Compound; Case; Method; Remark; log10 of the equilibrium site occupancy (fraction of sites) by the intact molecule at 400 °C, neglecting reactions
amorphous SiO2 with 4.1 OH per nm²; "MoOCl4 adsorbed on a full inhibitor layer of acetic acid (bound by AcOH + OH* → C2H3O2* + H2O; 3.4 per nm²), 1.45 nm² cell, gas at 10 Pa"; transition-state theory on optB88-vdW//r2SCAN+rVV10; "not checked against measurements; one patch of a glass that a learned potential made; the slab has a lower form; with estimated vibrations"; -5.3